1. Al3Fe2Ir in P4/mmm: PET-OMat-S (machine-learned potential) shear modulus (Hill average) 103.9 GPa, Young's modulus (Hill average) 262.5 GPa, elastic constant C11 288.9 GPa, elastic constant C12 125.5 GPa, elastic constant C13 139.9 GPa, elastic constant C33 276.2 GPa
2. TiAg in P4/mmm: PET-OMat-S (machine-learned potential) shear modulus (Hill average) 32.07 GPa, Young's modulus (Hill average) 87.12 GPa, elastic constant C11 121.2 GPa, elastic constant C12 90.87 GPa, elastic constant C13 88.28 GPa, elastic constant C33 150.5 GPa
3. Ba2O6TlV in R-3, same cell size and shape as Ba2TlNbO6: r2SCAN shear modulus (Hill average) 49.23 GPa, Young's modulus (Hill average) 126.8 GPa, elastic constant C11 165.8 GPa, elastic constant C12 67.18 GPa, elastic constant C13 63.54 GPa
4. Al2Na2S3Se in C2: PET-MAD-S 1.6 (machine-learned potential) shear modulus (Hill average) 13.76 GPa, Young's modulus (Hill average) 36.64 GPa, Poisson's ratio (Hill average) 0.332, longitudinal speed of sound in a polycrystal 4.731 km/s, transverse speed of sound in a polycrystal 2.376 km/s, elastic Debye temperature 277.2 K
5. AgPd4W in Pmmm: MACE-MPA-0 (machine-learned potential) shear modulus (Hill average) 64.59 GPa, Young's modulus (Hill average) 171.2 GPa, Poisson's ratio (Hill average) 0.325, longitudinal speed of sound in a polycrystal 4.441 km/s, transverse speed of sound in a polycrystal 2.260 km/s, elastic Debye temperature 301.1 K
6. CuIn4Pd5 in P4/mmm: PET-OMat-S (machine-learned potential) shear modulus (Hill average) 28.07 GPa, Young's modulus (Hill average) 77.85 GPa, elastic constant C11 126.3 GPa, elastic constant C12 108.8 GPa, elastic constant C13 105.3 GPa, elastic constant C33 138.6 GPa
7. CGaRe2 in P63/mmc: PET-OMAD-S (machine-learned potential) shear modulus (Hill average) 71.38 GPa, Young's modulus (Hill average) 196.7 GPa, elastic constant C11 373.7 GPa, elastic constant C12 208.3 GPa, elastic constant C13 205.2 GPa, elastic constant C33 441.4 GPa
8. AgAlSr2 in P21/m: PET-OMat-S (machine-learned potential) (remark: doubtful: it relaxed to a cell whose proportions differ from the given one's by over 8%) shear modulus (Hill average) 9.26 GPa, Young's modulus (Hill average) 24.89 GPa, Poisson's ratio (Hill average) 0.344, longitudinal speed of sound in a polycrystal 3.171 km/s, transverse speed of sound in a polycrystal 1.547 km/s, elastic Debye temperature 160.9 K